{"formula": "Mg5ZnO6", "sg": "P-6m2", "xc": "mBJ", "median optical excitation energy [eV]": 13.22}
{"formula": "Ba₂HfS₄", "sg": "I4/mmm", "xc": "DFT-r2SCAN", "median optical excitation energy [eV]": 5.479}
{"formula": "Ba₂AuAlO₄", "sg": "P4/mmm", "xc": "DFT-r2SCAN", "median optical excitation energy [eV]": 7.855}
{"formula": "Rb₂NaInCl₆", "sg": "Fm3̄m", "xc": "revTPSS", "median optical excitation energy [eV]": 9.535}
{"formula": "GaSb₂O₄Br", "sg": "P4/mmm", "xc": "r2SCAN+D4", "median optical excitation energy [eV]": 6.055}
{"formula": "NaGaO₂ (sodium gallate)", "sg": "R3̄m", "xc": "DFT-HSE06", "median optical excitation energy [eV]": 9.096}
{"formula": "Cs₂OsZnC₆N₆", "sg": "Fm3̄m", "xc": "DFT-PBEsol", "median optical excitation energy [eV]": 8.128, "directionally averaged hole effective mass (harmonic mean) [m_e]": 1.615}
{"formula": "BeTe (beryllium telluride)", "sg": "P4₂/mnm", "xc": "mBJ", "median optical excitation energy [eV]": 5.736}
{"formula": "KYS₂", "sg": "P3̄m1", "xc": "DFT-PBEsol", "median optical excitation energy [eV]": 5.979}
{"formula": "InSb₂O₄Br", "sg": "P4/mmm", "xc": "r2SCAN+D4", "median optical excitation energy [eV]": 6.019}
{"formula": "ScSeCl", "sg": "F4̄3m", "xc": "G0W0+BSE", "median optical excitation energy [eV]": 4.347}
{"formula": "CsIO₃ (cesium iodate)", "sg": "Pmn2₁", "xc": "DFT-PBEsol", "remark": "doubtful", "median optical excitation energy [eV]": 7.373}